{"compound": "Cl/Pd(100) with 19.8 Cl atoms nm⁻² adsorbed on the originally clean surface", "system": "reaction HCl(g) → Cl(surface) + 1/2 H2(g), simulation cell with a 1.21 nm² cross-section parallel to the surface", "method": "r2SCAN+rVV10", "remark": "this method missed its lab check; a rebuilt layer, which a real surface needn't reach; its electronic state is in doubt; r2SCAN+rVV10's magnetism here may be an artefact", "mean energy change of the reaction on going from zero to this coverage [eV]": -0.34}
{"compound": "GaN(10-10) passivated by one NH₂ on each outermost Ga and one H on each outermost N, after replacing 1.0 NH₂ per nm² by F", "system": "reaction NH2(surface) + HF(g) → F(surface) + NH3(g), simulation cell with a 0.99 nm² cross-section parallel to the surface", "method": "rev-vdW-DF2//r2SCAN+rVV10", "remark": "not checked against measurements", "mean energy change of the reaction on going from zero to this coverage [eV]": -0.91}
{"compound": "9.3 S-for-O substitutions per nm² on initially bare bixbyite Y₂O₃(111)", "system": "reaction O(surface) + H2S(g) → S(surface) + H2O(g), simulation cell with a 1.94 nm² cross-section parallel to the surface", "method": "r2SCAN+rVV10", "remark": "not checked against measurements; a rebuilt layer, which a real surface needn't reach", "mean energy change of the reaction on going from zero to this coverage [eV]": 0.17, "incremental reaction energy, averaged from 6.2 per nm² up to this coverage [eV]": 0.36}
{"compound": "initially bare ZrN(100), after adsorbing 19.1 O per nm²", "system": "reaction O(g) → O(surface), 0.84 nm² cell", "method": "RPBE//r2SCAN+rVV10", "remark": "not checked against measurements; a rebuilt layer, which a real surface needn't reach; the slab may be too thin", "mean energy change of the reaction on going from zero to this coverage [eV]": -5.93}
{"compound": "initially bare Ir(100), after adsorbing 10.2 O per nm²", "system": "reaction 1/2 O2(g) → O(surface), 1.18 nm² cell", "method": "RPBE//r2SCAN+rVV10", "remark": "r2SCAN+rVV10 missed its lab check; a rebuilt layer, which a real surface needn't reach", "mean energy change of the reaction on going from zero to this coverage [eV]": -1.36, "incremental reaction energy, averaged from 6.8 per nm² up to this coverage [eV]": -0.76}
{"compound": "Ge(100)-(2×1):H (one H on each dimer atom) with 6.3 H per nm² replaced by Br", "system": "reaction H(surface) + HBr(g) → Br(surface) + H2(g), simulation cell with a 1.28 nm² cross-section parallel to the surface", "method": "HSE06//r2SCAN+rVV10", "remark": "r2SCAN+rVV10 missed its lab check on metals", "mean energy change of the reaction on going from zero to this coverage [eV]": -0.58, "incremental reaction energy, averaged from 4.7 per nm² up to this coverage [eV]": -0.47}
{"compound": "Si–Co–Si-terminated CoSi₂(111) dosed from the pristine state to 0.9 adsorbed O per nm²", "system": "reaction 1/2 O2(g) → O(surface), simulation cell with a 1.10 nm² cross-section parallel to the surface", "method": "RPBE//r2SCAN+rVV10", "remark": "not checked against measurements", "mean energy change of the reaction on going from zero to this coverage [eV]": -2.20}
{"compound": "4H polytype SiC(11-20), adsorbed Br coverage 7.5 nm⁻² on the initially clean surface", "system": "reaction Br(g) → Br(surface), simulation cell with a 1.07 nm² cross-section parallel to the surface", "method": "HSE06//r2SCAN+rVV10", "remark": "r2SCAN+rVV10 missed its lab check on metals", "mean energy change of the reaction on going from zero to this coverage [eV]": -2.65}
{"compound": "F/NH-terminated β-Si₃N₄(0001) surface (6.0 F and 6.0 NH per nm²) after replacement of 2.0 N atoms per nm² with 3 F each", "system": "reaction N(surface) + 3 HF(g) → 3 F(surface) + NH3(g), simulation cell with a 1.50 nm² cross-section parallel to the surface", "method": "r2SCAN+rVV10", "remark": "not checked against measurements; a rebuilt layer, which a real surface needn't reach", "incremental reaction energy, averaged from 1.3 per nm² up to this coverage [eV]": -2.68}
{"compound": "initially clean m-WO₃(001) after O → 2 Cl exchange at 5.5 O sites per nm²", "system": "reaction O(surface) + 2 HCl(g) → 2 Cl(surface) + H2O(g), simulation cell with a 1.08 nm² cross-section parallel to the surface", "method": "RPBE//r2SCAN+rVV10", "remark": "not checked against measurements; a rebuilt layer, which a real surface needn't reach", "mean energy change of the reaction on going from zero to this coverage [eV]": 0.59, "incremental reaction energy, averaged from 3.7 per nm² up to this coverage [eV]": 1.12}
{"compound": "initially bare α-Al2O3(0001), after replacing 2.9 O per nm² by S", "system": "reaction O(surface) + H2S(g) → S(surface) + H2O(g), simulation cell with a 1.37 nm² cross-section parallel to the surface", "method": "rev-vdW-DF2//r2SCAN+rVV10", "remark": "not checked against measurements; a rebuilt layer, which a real surface needn't reach", "mean energy change of the reaction on going from zero to this coverage [eV]": 0.57, "incremental reaction energy, averaged from 0.7 per nm² up to this coverage [eV]": 0.19}
{"compound": "initially bare Si(111), with adatoms and rest atoms (2×2), after adsorbing 7.8 Br per nm²", "system": "reaction 1/2 Br2(g) → Br(surface), 1.53 nm² cell", "method": "RPBE//r2SCAN+rVV10", "remark": "r2SCAN+rVV10 missed its lab check on metals; a rebuilt layer, which a real surface needn't reach", "mean energy change of the reaction on going from zero to this coverage [eV]": -1.75, "incremental reaction energy, averaged from 5.2 per nm² up to this coverage [eV]": -1.51}
{"compound": "initially unpassivated TiN(100) with sulfur adsorbed to an areal density of 8.4 atoms/nm²", "system": "reaction 1/2 S2(g) → S(surface), simulation cell with a 0.71 nm² cross-section parallel to the surface", "method": "rev-vdW-DF2//r2SCAN+rVV10", "remark": "not checked against measurements; a rebuilt layer, which a real surface needn't reach; the slab may be too thin", "mean energy change of the reaction on going from zero to this coverage [eV]": -1.15, "incremental reaction energy, averaged from 5.6 per nm² up to this coverage [eV]": -0.85}
{"compound": "Cl/Rh(100) with 13.9 Cl atoms nm⁻² adsorbed on the originally clean surface", "system": "reaction 1/2 Cl2(g) → Cl(surface), simulation cell with a 1.15 nm² cross-section parallel to the surface", "method": "rev-vdW-DF2//r2SCAN+rVV10", "remark": "r2SCAN+rVV10 missed its lab check; a rebuilt layer, which a real surface needn't reach; r2SCAN+rVV10's magnetism here may be an artefact", "mean energy change of the reaction on going from zero to this coverage [eV]": -1.44, "incremental reaction energy, averaged from 10.5 per nm² up to this coverage [eV]": -0.49}
{"compound": "S/Ru(10-10) with 8.7 S atoms nm⁻² adsorbed on the originally clean surface", "system": "reaction 1/2 S2(g) → S(surface), simulation cell with a 0.92 nm² cross-section parallel to the surface", "method": "rev-vdW-DF2//r2SCAN+rVV10", "remark": "r2SCAN+rVV10 missed its lab check; r2SCAN+rVV10's magnetism here may be an artefact", "mean energy change of the reaction on going from zero to this coverage [eV]": -3.32, "incremental reaction energy, averaged from 6.5 per nm² up to this coverage [eV]": -3.09}
{"compound": "siloxane-bridged (0001) surface of α-quartz SiO₂, initially bare, after substitution of 2 Cl for each of 0.7 O atoms per nm²", "system": "reaction O(surface) + Cl2(g) → 2 Cl(surface) + 1/2 O2(g), simulation cell with a 1.44 nm² cross-section parallel to the surface", "method": "HSE06//r2SCAN+rVV10", "remark": "not checked against measurements; a rebuilt layer, which a real surface needn't reach", "mean energy change of the reaction on going from zero to this coverage [eV]": 0.57}